(1,5-cyclooctadiene)(ethylcyclopentadienyl)iridium adsorbed on bare Ir(111), associative (non-dissociative) adsorption at 0.63 nm⁻² | r2SCAN+rVV10 (remark: partly dissociated, with a bond stretched by over 18%) | shortest bond from adsorbate Ir to surface Ir 2.63 Å | shortest bond from adsorbate C to surface Ir 2.14 Å | largest change in Ir-C bond length on adsorption 1.507 Å | largest change in C-C bond length on adsorption -0.065 Å | largest change in C-H bond length on adsorption 0.035 Å